Simulation summary

## baddeleyite-type hafnium dioxide, C_{O} defect, charge +3, at a 3-fold site of O, C1 symmetry, local vibrational mode: the 2nd highest of 2, an asymmetric O-C-O stretch
HSE06 at r2SCAN's lattice results
remark: its lab check passed, but had no case like this
harmonic wavenumber: 998 cm-1

## germanium (Ge), O_{Ge} defect, at the measured lattice, charge -2, Cs symmetry, local vibrational mode: the 2nd highest of 2
GGA-PBEsol results
harmonic wavenumber (64-site cell, one k-point): 292 cm-1

## gaseous Ir(NO)⁺, doublet, cation of: nitrosyliridium
ωB97X-D3(BJ) results
harmonic wavenumber (mode 1 of 4 in ascending order): 315 cm-1
harmonic wavenumber (mode 2 of 4 in ascending order): 317 cm-1
harmonic wavenumber (mode 3 of 4 in ascending order): 632 cm-1
harmonic wavenumber (mode 4 of 4 in ascending order): 2161 cm-1

## α-cristobalite SiO2(101) with a single-silanol density of 4.9 nm⁻², band of the Si-O stretch of O bonded to Hf and Si (mixed with the Hf-O stretch of O bonded to Hf and Si; one mode per cell) at the reacting site before the step O-HfCl3* + H2S → O-HfCl2(SH)* + HCl (earlier: HfCl4 binds at O-H and loses Cl as HCl), in-plane cell area of 1.6 nm²
GGA-PBEsol results
remark: such values missed their lab check in r2SCAN+rVV10
harmonic wavenumber: 1008 cm-1